Simulation summary

r2SCAN run on HfZrPd (I4mm) finished: principal EFG component V_zz at the Hf site = 9.15 ×10²¹ V/m², EFG asymmetry (Hf) = 0.00, magnitude of the Hf quadrupole coupling constant = 746 MHz, position of the highest-frequency peak in the hafnium NQR spectrum = 160 MHz, principal EFG component V_zz at the Zr site = 2.59 ×10²¹ V/m², EFG asymmetry (Zr) = 0.00
r2SCAN run on ThAgPO (P4/nmm) finished: principal EFG component V_zz at the Th site = 22.0 ×10²¹ V/m², EFG asymmetry (Th) = 0.00, magnitude of the Th quadrupole coupling constant = 1654 MHz, position of the highest-frequency peak in the thorium NQR spectrum = 496 MHz, principal EFG component V_zz at the Ag site = -0.51 ×10²¹ V/m², EFG asymmetry (Ag) = 0.00